Calculated properties

At the PBEsol+DMFT at 600 K, paramagnetic level, Cr3O4(OH)2 (C2/m) (double counting: following, kelvin: 600) shows a paramagnet's gap by DMFT of 0.0 eV, a paramagnet's largest lasting local moment along one axis by DMFT of 2.9 μB and a largest instantaneous local moment along one axis by DMFT of 3.03 μB.
According to DFT (PBE), the Tb-Mg compound TbMg7 (Im-3m) has a density of 2.80 g/cm³, an energy above competing phases of 40 meV/atom and a states at Fermi level of 0.57 per eV per atom.
According to DFT (PBE), the cesium iron chromium oxide CsFeCrO4 (P63) has a density of 3.85 g/cm³, an energy above competing phases of 25 meV/atom, a cohesive energy of 4.93 eV/atom and a states at Fermi level of 0.19 per eV per atom.
According to an optimally tuned hybrid (PBE-based), strontium fluoroberyllate (SrBeF4) (I41/a) has a tuned share of exact exchange at short range of 46.5 % and a spread of the Wannier function that it's tuned on of 0.57 Å².
According to DFT (r2SCAN), the Y-Tl compound Y3Tl (Pm-3m) has a shear modulus of 28.6 GPa and a Young's modulus of 72 GPa.
At the DFT (PBE) level, NdTeBr (P4/nmm) shows an energy of formation of -1.58 eV/atom.
According to DFT (r2SCAN), the gold mercury phosphide Au2HgP2 (Cmcm) has a volume of 21.0 Å³/atom.
According to DFT (r2SCAN), the Li-Ce-Mg-Au compound LiCeMgAu (P4/nmm) has a volume of 23.3 Å³/atom.
At the DFT (PBE) level, CrSF (Imma) shows a net moment of 1.00 μB/atom.
At the r2SCAN+rVV10 level, Co2O2(OH)2·H2O (P1) shows a volume of 7.1 Å³/atom.
At the DFT-LDA level, VSb2 (I4/mcm) shows a density of 8.55 g/cm³ and a states at Fermi level of 0.89 per eV per atom.
At the r2SCAN+rVV10 with independent particles and HSE06's gap, where absorption reaches 1 per μm level, Bi4Se3S3 (P21/m) (gap: HSE06, wavelength: 589, thickness: 500) shows a photon energy at which absorption reaches 1 per μm of 1.85 eV.
According to r2SCAN+rVV10, Li6Pr2BC (C2/m) has an energy of formation of -0.13 eV/atom.
According to optB86b-vdW, Cd(NH3)I2 (R3m) has a computed excess of a free layer's least direct gap over its band gap of 0.00 eV, a depth of a free layer's highest filled level below the vacuum's of 5.07 eV, a step in the vacuum level across a free layer of 3.39 eV, a computed excess of a free layer's band gap over the crystal's of -0.53 eV and a net moment of a free layer of 0 μB per nm².
At the DFT (r2SCAN) level, the cesium rubidium magnesium fluoride CsRbMg2F6 (Fm-3m) shows a net moment of 0.00 μB/atom.
At the r2SCAN+rVV10 level, MgB2Se4 (I-4) shows a density of 4.42 g/cm³, an energy above competing phases of 59 meV/atom and a cohesive energy of 4.11 eV/atom.